Calculations on K substituting for Si in 3C-SiC (q = +1, S = 2/2, without phonon–carrier scattering, n_def = 1×10²⁰ cm⁻³) with HSE06 (partly with r2SCAN force constants) + T-matrix and Boltzmann transport (remark: the same calculation in r2SCAN missed its lab check on dopants that give free carriers; the defect's scattering is probably a little low; leaves out scattering by the defect's spin or reorientation; may not be converged in the phonon mesh) yield a relative decrease in lattice thermal conductivity κL at 300 K of 61 % and an excess thermal resistivity at 300 K of 2.9 m K/kW. With PBEsol (partly with r2SCAN force constants) + T-matrix and Boltzmann transport, we obtain for a vacancy on P's site in zinc-blende InP (space group F-43m) (charge +3, no free-carrier scattering, 1e20 defects/cm³) (remark: the same calculation in r2SCAN missed its lab check on dopants that give free carriers; the defect's scattering is probably a little low; a lower structure may have been missed; this charge state may not be the stable one) a relative decrease in lattice thermal conductivity κL at 300 K of 74 % and an excess thermal resistivity at 300 K of 56 m K/kW.